Computed values

Ba3Al7 [Cmcm] by DFT-r2SCAN => net magnetic moment μ 0.00 μB per atom
Ta2Te [P4/mmm] by r²SCAN+rVV10 => net magnetic moment μ 0.00 μB per atom
LaBeAl [P-6m2] by DFT-PBE => net magnetic moment μ 0.11 μB per atom
orthorhombic rhenium dioxide by DFT-PBE => net magnetic moment μ 0.00 μB per atom
monoclinic thulium(III) oxide by DFT-HSE06 (remark: 4f moments left out) => net magnetic moment μ 0.00 μB per atom
CsSr2Br4Cl [I4/mcm] by r²SCAN+rVV10 => net magnetic moment μ 0.00 μB per atom
ScMoO3 [R3c] by r²SCAN+U => net magnetic moment μ 0.00 μB per atom
SbO2F [C2/m] by r²SCAN+rVV10 => net magnetic moment μ 0.00 μB per atom
sodium nitrate [Cc] by DFT-r2SCAN => net magnetic moment μ 0.00 μB per atom
Sr5FeCr2O8 [Pmmm] by r²SCAN+U => net magnetic moment μ 0.00 μB per atom
Eu2CuO4 [I4/mmm] by DFT-r2SCAN => net magnetic moment μ 0.00 μB per atom
Ta4VB4 [Cmmm] by DFT-PBE => net magnetic moment μ 0.00 μB per atom
FeHf(BO3)2 [P-1] by r²SCAN+U (remark: the magnetic order is undecided) => net magnetic moment μ 0.00 μB per atom
minrecordite (CaZn(CO3)2) by DFT-PBE => net magnetic moment μ 0.00 μB per atom
Co4Pt [P-3m1] by DFT-r2SCAN => net magnetic moment μ 1.52 μB per atom
rubidium chlorate [I-43m] by DFT-PBE => net magnetic moment μ 0.00 μB per atom
Co3Se4O10Cl2 [C2/m] by r²SCAN+rVV10 => net magnetic moment μ 0.16 μB per atom
Na3Hg [Fm-3m] by DFT-PBE => net magnetic moment μ 0.00 μB per atom
CaGd2InN [P4/mmm] by DFT-r2SCAN => net magnetic moment μ 0.00 μB per atom
CuAl2Cl7 [P-42_1m] by r²SCAN+rVV10 => net magnetic moment μ 0.00 μB per atom
Mg2Ni6B [P4/mmm] by DFT-r2SCAN => net magnetic moment μ 0.08 μB per atom
CaCo2B2 [I4/mmm] by DFT-r2SCAN => net magnetic moment μ 0.00 μB per atom
manganese ferrite [I-42d] by r²SCAN+U => net magnetic moment μ 0.00 μB per atom [lab value: MnFe2O4 (spinel, Fd-3m): saturation moment per atom 0.657 μB]
Ni2SiAs [P2_1/m] by DFT-r2SCAN => net magnetic moment μ 0.00 μB per atom